Simulation summary

Crystal  Symmetry  Case  Theory  Electron affinity (EA) [eV]  measured
AuAg$_3$Se$_2$  R32  (10$\bar{1}$0) face, 4.2 Å thick film  r²SCAN  3.79  -
SnO2  Pnma  (100) surface, 9.2 Å film  r²SCAN  6.36  SnO2 (rutile, P42/mnm): electron affinity = 4.5 eV (approximate, from conduction band minimum versus vacuum)
Li2BrI  I-42d  (110) surface, 4.3 Å film  r²SCAN  1.70  -
GaYSe$_2$  R$\bar{3}$m  (11$\bar{2}$0) face, 6.0 Å thick film  HSE  3.31  -
VTaO$_5$  P4/n  (100) face, 6.8 Å thick film  MS1  4.96  -
MgSe$_2$  C2/m  (001) face, 9.7 Å thick film  r²SCAN  4.24  -
Sc$_2$Te$_3$  P2$_1$/m  (010) face, 6.1 Å thick film  WC  4.40  -
Rb2AsOF5  I4mm  (100) surface, 8.9 Å film  r²SCAN  2.38  -
TaNO  I41md  (100) surface, 7.8 Å film  r²SCAN  4.26  -
CaSn2Br6  C2/m  sheet, 1 layer  r2SCAN+rVV10  3.66  -
BiCa$_2$F  P2$_1$/c  (001) face, 6.9 Å thick film  HISS  2.20  -
CaSrNI  R$\bar{3}$m  (11$\bar{2}$0) face, 5.8 Å thick film  GGA-PBEsol  2.49  -
Zn$_2$BeSe$_2$Te  P3m1  (11$\bar{2}$0) face, 6.0 Å thick film  HSE  3.49  -
ZnYPS  -  Se on the S site (Se$_\text{S}$) in a sheet, on 1 of 8 sublattice sites  GGA-PBEsol  5.20  -
Al$_3$GaN$_3$As  P3m1  (11$\bar{2}$0) face, 8.2 Å thick film  HSE  3.50  -
Zn$_3$Cd$_2$Se$_5$  I$\bar{4}$m2  (100) face, 6.1 Å thick film  DFT-LDA  4.19  -